r²SCAN+rVV10 shifted to the HSE06 gap run on orthorhombic PuMgRbSe3 (Cmcm, orthorhombic) finished: refractive index at 589 nm for light polarized along a = 2.28, n_b(589 nm) = 2.08, refractive index along the c axis at 589 nm = 2.22
DFT-r2SCAN run on Mn3Pd12Sn (P4/mmm) finished: abs(m_spin) on Mn (SOC) = 4.18 Bohr magnetons, net spin magnetisation including spin-orbit coupling = 14.43 μB per formula unit
DFT-r2SCAN run on monoclinic Al2CuPd8 (C2/m, monoclinic) finished: bulk elastic modulus = 172 GPa
r²SCAN+rVV10 run on rhombohedral PbTlSeCl (R3m, rhombohedral) finished: DOS effective mass m_d* of the conduction band = 1.1 mₑ, electron effective density of states (Nc) at room temperature = 2.7e+19 cm⁻³, splitting between the lowest and second-lowest conduction bands = 2.01 eV, m_h* = 0.40 mₑ, hole DOS effective mass = 0.39 mₑ, effective valence band density of states (300 K) = 6.2e+18 cm⁻³
DFT-r2SCAN run on MgZnO2 (R-3m) finished: number of electrons in occupied 3d states per Zn atom = 9.9, occupied Zn 3d band center relative to the valence band maximum = -4.38 eV, number of electrons in occupied 2p states per O atom = 5.5, occupied O 2p band center relative to the valence band maximum = -2.45 eV
DFT-r2SCAN run on tetragonal ZnNi3Fe2 (P4/mmm, tetragonal) finished: elastic modulus c11 = 306 GPa, elastic modulus c12 = 82.8 GPa, elastic modulus c13 = 155 GPa, elastic modulus c33 = 265 GPa, elastic modulus c44 = 118 GPa, elastic modulus c66 = 46.4 GPa
DFT-r2SCAN run on rhombohedral CoFe4Ge2 (R-3m, rhombohedral) finished: bare plasma frequency ω_pl = 5.39 eV, RMS Fermi velocity = 5.11 ×10⁵ m/s, figure of merit ρ_0λ = 10.9 ×10⁻¹⁶ Ω m², lowest plasma frequency ω_p = 4.85 eV, Drude plasma energy (maximum over directions) = 5.64 eV, best-axis ρλ = 9.59 ×10⁻¹⁶ Ω m²
DFT-r2SCAN run on tetragonal AuNa2 (I4/mcm, tetragonal) finished: Fermi-level DOS projected onto Au 5d orbitals (per eV per Au atom) = 0.046